Simulation summary

We ran r²SCAN shifted to the HSE06 gap on Li2AmF6 (P-31m) and found that its onset of direct absorption at 1 per μm is 3.41 eV, its computed onset above band gap is 0.11 eV, its onset of direct absorption at 10 per μm is 3.44 eV, its direct absorption at 589 nm is 0.00 per μm and its efficiency of an ideal solar cell 0.5 μm thick by direct absorption is 0.7 %.
We ran r²SCAN shifted to the HSE06 gap on BaSmCuO2(BO3) (P4bm) (remark: 4f levels left out) and found that its onset of direct absorption at 1 per μm is 3.72 eV, its computed onset above band gap is 0.84 eV, its onset of direct absorption at 10 per μm is 3.72 eV, its direct absorption at 589 nm is 0.00 per μm and its efficiency of an ideal solar cell 0.5 μm thick by direct absorption is 0.4 %.
We ran r²SCAN+U shifted to the HSE06 gap on BaMgMoF7 (P2_1/c) and found that its onset of direct absorption at 1 per μm is 6.74 eV, its computed onset above band gap is 2.13 eV, its onset of direct absorption at 10 per μm is 7.76 eV, its direct absorption at 589 nm is 0.00 per μm and its efficiency of an ideal solar cell 0.5 μm thick by direct absorption is 0.0 %.
When MnPO4 (C2/c) is calculated with r²SCAN+U shifted to the HSE06 gap, the onset of direct absorption at 1 per μm is 3.33 eV, the computed onset above band gap is 0.02 eV, the onset of direct absorption at 10 per μm is 3.72 eV, the direct absorption at 589 nm is 0.00 per μm and the efficiency of an ideal solar cell 0.5 μm thick by direct absorption is 2.1 %.
When Al4Si2O8(OH)F3 (Pc) is calculated with r²SCAN shifted to the HSE06 gap, the onset of direct absorption at 1 per μm is 8.38 eV, the computed onset above band gap is 0.51 eV, the onset of direct absorption at 10 per μm is 9.39 eV, the direct absorption at 589 nm is 0.00 per μm and the efficiency of an ideal solar cell 0.5 μm thick by direct absorption is 0.0 %.
When RaTiTeO6 (P-31c) is calculated with r²SCAN shifted to the HSE06 gap, the onset of direct absorption at 1 per μm is 4.80 eV, the computed onset above band gap is 0.75 eV, the onset of direct absorption at 10 per μm is 5.15 eV, the direct absorption at 589 nm is 0.00 per μm and the efficiency of an ideal solar cell 0.5 μm thick by direct absorption is 0.0 %.
When Rb3Sc2CrS6 (C2/m) is calculated with r²SCAN shifted to the HSE06 gap, the onset of direct absorption at 1 per μm is 2.82 eV, the computed onset above band gap is 0.17 eV, the onset of direct absorption at 10 per μm is 2.92 eV, the direct absorption at 589 nm is 0.00 per μm and the efficiency of an ideal solar cell 0.5 μm thick by direct absorption is 6.3 %.
We ran r²SCAN+U shifted to the HSE06 gap on CuFeAlO4 (P21) and found that its onset of direct absorption at 1 per μm is 3.27 eV, its computed onset above band gap is 0.04 eV, its onset of direct absorption at 10 per μm is 3.31 eV, its direct absorption at 589 nm is 0.00 per μm and its efficiency of an ideal solar cell 0.5 μm thick by direct absorption is 2.2 %.
We ran r²SCAN+rVV10 shifted to the HSE06 gap on α-BeCl2 (Ibam) and found that its onset of direct absorption at 1 per μm is 8.30 eV, its computed onset above band gap is 0.45 eV, its onset of direct absorption at 10 per μm is 8.69 eV, its direct absorption at 589 nm is 0.00 per μm and its efficiency of an ideal solar cell 0.5 μm thick by direct absorption is 0.0 %.
When α-CuAlCl4 is calculated with r²SCAN shifted to the HSE06 gap, the onset of direct absorption at 1 per μm is 4.72 eV, the computed onset above band gap is 0.23 eV, the onset of direct absorption at 10 per μm is 5.96 eV, the direct absorption at 589 nm is 0.00 per μm and the efficiency of an ideal solar cell 0.5 μm thick by direct absorption is 0.0 %.
When Ag3CrF6 (R-3c) is calculated with r²SCAN+U shifted to the HSE06 gap, the onset of direct absorption at 1 per μm is 4.32 eV, the computed onset above band gap is 0.77 eV, the onset of direct absorption at 10 per μm is 5.48 eV, the direct absorption at 589 nm is 0.00 per μm and the efficiency of an ideal solar cell 0.5 μm thick by direct absorption is 0.1 %.
We ran r²SCAN+rVV10 shifted to the HSE06 gap on C15H18NOP (P21) and found that its onset of direct absorption at 1 per μm is 4.13 eV, its computed onset above band gap is 0.07 eV, its onset of direct absorption at 10 per μm is 4.28 eV, its direct absorption at 589 nm is 0.00 per μm and its efficiency of an ideal solar cell 0.5 μm thick by direct absorption is 0.0 %.